{"formula": "trigonal W2Si3C5", "sg": "#156", "xc": "DFT (LDA)", "calculated band gap E_g [eV]": 0.0}